Calculated properties

HSE06 hybrid DFT predicts that WRuIrCu (Pmmm) has an average DOS within approximately ±0.2 eV of the Fermi level of 0.295 states/eV per atom, a ⟨vF⟩ of 4.914 10⁵ m/s, a shear modulus (VRH average) of 118.0 GPa, a VRH Young's modulus of 313.4 GPa, a Poisson's ratio (Voigt–Reuss–Hill average) of 0.328 and a speed of sound (longitudinal, polycrystalline) of 5.309 km/s.
HSE06 hybrid DFT predicts that Mn2CoSn (F-43m) (+2% biaxial strain in the (111) plane) has an average DOS within approximately ±0.2 eV of the Fermi level of 0.659 states/eV per atom, an E(ε) − E(0) of 8.130 meV/atom and an average of the two in-plane principal stresses (tension taken as positive) of 2.925 GPa.
HSEsol gives K3NaN4I2 (Cm) an average DOS within approximately ±0.2 eV of the Fermi level of 0.363 states/eV per atom.
WC gives BaIrGe (P4/nmm) an average DOS within approximately ±0.2 eV of the Fermi level of 0.754 states/eV per atom.
r2SCAN meta-GGA predicts that Ni2In3 (P-3m1) (-1% biaxial strain in the (11-20) plane) has an average DOS within approximately ±0.2 eV of the Fermi level of 0.314 states/eV per atom, an E(ε) − E(0) of 2.309 meV/atom and an average of the two in-plane principal stresses (tension taken as positive) of -2.065 GPa.
HSE06 hybrid DFT gives WPtCuZn (F-43m) an average DOS within approximately ±0.2 eV of the Fermi level of 0.586 states/eV per atom and a ⟨vF⟩ of 3.816 10⁵ m/s.
DFT (PBEsol) predicts that MgCd2Zn (Fm-3m) has an average DOS within approximately ±0.2 eV of the Fermi level of 0.317 states/eV per atom and a ⟨vF⟩ of 14.19 10⁵ m/s.
MS-B86bl predicts that Hf2PdPt3 (P4mm) (on the lattice of Hf2PdAu3) has an average DOS within approximately ±0.2 eV of the Fermi level of 0.578 states/eV per atom.
HSE06 hybrid DFT predicts that NaZr2BiTe2 (R-3m) (at 1.5 GPa) has an average DOS within approximately ±0.2 eV of the Fermi level of 0.303 states/eV per atom.
HSE06 hybrid DFT gives LaYGe2 (Amm2) an average DOS within approximately ±0.2 eV of the Fermi level of 0.513 states/eV per atom and a ⟨vF⟩ of 4.474 10⁵ m/s.
SCAN gives L12 PtPd3 (Pm-3m) (-2% biaxial strain in the (001) plane) an average DOS within approximately ±0.2 eV of the Fermi level of 1.675 states/eV per atom, an E(ε) − E(0) of 6.616 meV/atom and an average of the two in-plane principal stresses (tension taken as positive) of -4.358 GPa.
LAK predicts that Ca2RuIrGaSi (Pmm2) (+6.75% shear strain between [010] and [100]) has an average DOS within approximately ±0.2 eV of the Fermi level of 0.265 states/eV per atom.
HSE06+D3(BJ) gives TaWS3Te (P3m1) (+3% uniaxial strain along [1-100]) an average DOS within approximately ±0.2 eV of the Fermi level of 0.340 states/eV per atom, an E(ε) − E(0) of 11.25 meV/atom and a σ (uniaxial, tension positive) of 6.212 GPa.
r2SCAN meta-GGA predicts that ScTiAl4 (F-43m) has an average DOS within approximately ±0.2 eV of the Fermi level of 0.452 states/eV per atom.
SG4 gives TaIr2Cu (P4/mmm) an average DOS within approximately ±0.2 eV of the Fermi level of 0.191 states/eV per atom, a ⟨vF⟩ of 5.557 10⁵ m/s, a ħω_p (directional average) of 3.535 eV, an intraband plasma energy for polarisation parallel to the basal plane of 3.664 eV, a c-axis Drude plasma frequency of 3.263 eV and a ρ0λ averaged over transport directions of 26.06 10⁻¹⁶ Ω m².
DFT-LDA predicts that Ti2TaW3 (P3m1) has an average DOS within approximately ±0.2 eV of the Fermi level of 1.101 states/eV per atom.
WC gives AgCuZn2 (Pmm2) an average DOS within approximately ±0.2 eV of the Fermi level of 0.259 states/eV per atom and a ⟨vF⟩ of 11.82 10⁵ m/s.
r2SCAN+rVV10 predicts that La2InTe (P4/mmm) has an average DOS within approximately ±0.2 eV of the Fermi level of 0.807 states/eV per atom and a ⟨vF⟩ of 3.570 10⁵ m/s.
DFT-LDA gives Hf2CSe MAX phase an average DOS within approximately ±0.2 eV of the Fermi level of 0.183 states/eV per atom.
HSE06 hybrid DFT predicts that La2RhSe (P4/mmm) has an average DOS within approximately ±0.2 eV of the Fermi level of 0.546 states/eV per atom and a ⟨vF⟩ of 5.175 10⁵ m/s.
LAK predicts that Ti3Cu2Zn (P4/mmm) has an average DOS within approximately ±0.2 eV of the Fermi level of 0.574 states/eV per atom, a spin polarization around the Fermi energy of -10.26 % and a largest single-site spin moment (m_max) of 0.710 μ_B.
DFT (PBEsol) predicts that Pt5Tl (Cmmm) has an average DOS within approximately ±0.2 eV of the Fermi level of 0.974 states/eV per atom, a shear modulus (VRH average) of 47.41 GPa, a VRH Young's modulus of 133.3 GPa, a Poisson's ratio (Voigt–Reuss–Hill average) of 0.406, a speed of sound (longitudinal, polycrystalline) of 3.826 km/s and a speed of sound (shear waves, polycrystal) of 1.522 km/s.
HISS gives LiNiAl2 (Fm-3m) an average DOS within approximately ±0.2 eV of the Fermi level of 0.186 states/eV per atom and a ⟨vF⟩ of 12.40 10⁵ m/s.
HSE12s gives Al5N2P2Sb (R3m) (+2.25% uniaxial strain along [11-20], other dimensions held) (remark: doubtful) an average DOS within approximately ±0.2 eV of the Fermi level of 0.135 states/eV per atom.